First-principles data

Au in R$\bar{3}$m, (0001) surface plane, slab thickness = 14.3 Å / r2SCAN meta-GGA / workfunction 5.2 eV; vs experiment: Au (Fm-3m): work function 5.31 eV (photoelectric)
Pt2Ag3 in R-3m, (10-11) surface, 4.8 Å film / DFT (PBEsol) / workfunction 5.1 eV
O$_2$SnV in R$\bar{3}$m, (11$\bar{2}$0) surface plane, slab thickness = 4.6 Å / r2SCAN meta-GGA / workfunction 3.9 eV
Cu$_3$Pt in P6$_3$/mmc, (0001) surface plane, slab thickness = 6.3 Å / DFT-LDA (remark: doubtful) / workfunction 5.5 eV
C$_3$Cr$_2$Ta$_2$ in C2/m, (110) surface plane, slab thickness = 8.6 Å / DFT (PBEsol) / workfunction 3.4 eV
Au$_2$SnSr$_3$ in P4/mmm, (110) surface plane, slab thickness = 5.4 Å / HSE06 hybrid DFT / workfunction 2.3 eV
CoMnRhTi in F$\bar{4}$3m, (110) surface plane, slab thickness = 8.4 Å / BEEF-vdW (remark: doubtful) / workfunction 4.6 eV
Ru5Rh in P-6m2, (11-20) surface, 8.1 Å film / HSE06 hybrid DFT / workfunction 4.3 eV
AsLaNZn in P6$_3$mc, (11$\bar{2}$0) surface plane, slab thickness = 6.0 Å / DFT (PBEsol) / workfunction 4.2 eV
Fe2Zr3Si4, (010) film, about 8 Å thick (on the ordered crystal's own axes), with Cu for the outermost Fe / HSE06 hybrid DFT / workfunction 4.4 eV
Al$_2$AuMg$_8$ in Immm, (001) surface plane, slab thickness = 14.3 Å / r2SCAN+rVV10 / workfunction 4.1 eV
Hf3RuPd2 in P4/mmm, (110) surface, 6.8 Å film / r2SCAN meta-GGA / workfunction 4.0 eV
ScRh3 in Pm-3m, (111) surface, 4.5 Å film / HSE06 hybrid DFT / workfunction 4.4 eV
ordered YPt$_2$In$_{0.5}$Ga$_{0.5}$ in P$\bar{3}$m1, (10$\bar{1}$0) surface plane, slab thickness = 7.7 Å / DFT (PBEsol) / workfunction 3.9 eV
BaNiSi, (001) film, ≈8-Å-thick layer, indices in the ordered crystal's lattice basis / BEEF-vdW / workfunction 4.2 eV
CuGaV$_2$ in P2$_1$/m, (010) surface plane, slab thickness = 9.4 Å / r2SCAN+SOC / workfunction 3.9 eV